Calculations on Na(H<sub>2</sub>)(SH) (No. 26) with r²SCAN+rVV10 yield an average atomic basin volume of sodium from Bader analysis of 10.8 Å³, an average atomic basin volume of hydrogen from Bader analysis of 8.9 Å³ and an average atomic basin volume of sulfur from Bader analysis of 37.7 Å³. Calculations on ordered Hf<sub>2</sub>CuAs<sub>0.5</sub>P<sub>0.5</sub> (No. 6) with r2SCAN yield an average atomic basin volume of hafnium from Bader analysis of 14.9 Å³, an average atomic basin volume of copper from Bader analysis of 17.1 Å³, an average atomic basin volume of arsenic from Bader analysis of 21.2 Å³ and an average atomic basin volume of phosphorus from Bader analysis of 19.9 Å³. With r2SCAN, we obtain for U<sub>2</sub>Co<sub>6</sub>Al<sub>19</sub> (No. 12) an average atomic basin volume of uranium from Bader analysis of 22.7 Å³, an average atomic basin volume of cobalt from Bader analysis of 29.1 Å³ and an average atomic basin volume of aluminum from Bader analysis of 10.0 Å³. With r2SCAN, we obtain for Zr<sub>3</sub>Cu<sub>2</sub>Zn<sub>3</sub> (No. 189) an average atomic basin volume of zirconium from Bader analysis of 15.4 Å³, an average atomic basin volume of copper from Bader analysis of 17.3 Å³ and an average atomic basin volume of zinc from Bader analysis of 18.9 Å³. Calculations on TiCoPd<sub>2</sub> (No. 123) with r2SCAN yield an average atomic basin volume of titanium from Bader analysis of 9.4 Å³, an average atomic basin volume of cobalt from Bader analysis of 12.5 Å³ and an average atomic basin volume of palladium from Bader analysis of 16.7 Å³. Calculations on MnAuZn<sub>3</sub> (No. 63) with r2SCAN yield an average atomic basin volume of manganese from Bader analysis of 12.0 Å³, an average atomic basin volume of gold from Bader analysis of 21.4 Å³ and an average atomic basin volume of zinc from Bader analysis of 13.6 Å³. Calculations on ErCo4B (P6/mmm) with r2SCAN yield an average atomic basin volume of erbium from Bader analysis of 14.3 Å³, an average atomic basin volume of cobalt from Bader analysis of 12.5 Å³ and an average atomic basin volume of boron from Bader analysis of 8.2 Å³. Calculations on YZr<sub>2</sub>Zn<sub>3</sub> (No. 123) with r2SCAN yield an average atomic basin volume of yttrium from Bader analysis of 17.1 Å³, an average atomic basin volume of zirconium from Bader analysis of 17.3 Å³ and an average atomic basin volume of zinc from Bader analysis of 22.0 Å³. Calculations on Sn5Sb4Se (I4/mmm) with r²SCAN+rVV10 yield an average atomic basin volume of tin from Bader analysis of 25.0 Å³, an average atomic basin volume of antimony from Bader analysis of 31.3 Å³ and an average atomic basin volume of selenium from Bader analysis of 30.1 Å³. With r2SCAN, we obtain for MnGa<sub>2</sub> (No. 123) an average atomic basin volume of manganese from Bader analysis of 12.5 Å³ and an average atomic basin volume of gallium from Bader analysis of 18.2 Å³. Calculations on Cu<sub>3</sub>GeSe<sub>2</sub>S<sub>2</sub> (No. 5) with r2SCAN yield an average atomic basin volume of copper from Bader analysis of 13.9 Å³, an average atomic basin volume of germanium from Bader analysis of 14.9 Å³, an average atomic basin volume of selenium from Bader analysis of 26.4 Å³ and an average atomic basin volume of sulfur from Bader analysis of 23.0 Å³. Calculations on BaCaPd2 (Amm2) with r2SCAN yield an average atomic basin volume of barium from Bader analysis of 27.8 Å³, an average atomic basin volume of calcium from Bader analysis of 16.1 Å³ and an average atomic basin volume of palladium from Bader analysis of 32.1 Å³. Calculations on Sc<sub>6</sub>Pt<sub>5</sub>Ag (No. 71) with r2SCAN yield an average atomic basin volume of scandium from Bader analysis of 10.3 Å³, an average atomic basin volume of platinum from Bader analysis of 26.4 Å³ and an average atomic basin volume of silver from Bader analysis of 22.0 Å³. Calculations on Y<sub>3</sub>Sn<sub>4</sub> (No. 63) with r2SCAN yield an average atomic basin volume of yttrium from Bader analysis of 18.1 Å³ and an average atomic basin volume of tin from Bader analysis of 34.5 Å³. With r2SCAN, we obtain for CaAg<sub>3</sub>Rh<sub>4</sub>O<sub>12</sub> (No. 204) an average atomic basin volume of silver from Bader analysis of 13.5 Å³, an average atomic basin volume of calcium from Bader analysis of 11.0 Å³, an average atomic basin volume of rhodium from Bader analysis of 10.9 Å³ and an average atomic basin volume of oxygen from Bader analysis of 10.2 Å³. Calculations on C<sub>22</sub>H<sub>15</sub>Cl<sub>2</sub>O<sub>6</sub>P (No. 1) with r²SCAN+rVV10 yield an average atomic basin volume of carbon from Bader analysis of 10.5 Å³, an average atomic basin volume of hydrogen from Bader analysis of 6.0 Å³, an average atomic basin volume of phosphorus from Bader analysis of 5.1 Å³, an average atomic basin volume of oxygen from Bader analysis of 16.4 Å³ and an average atomic basin volume of chlorine from Bader analysis of 32.2 Å³.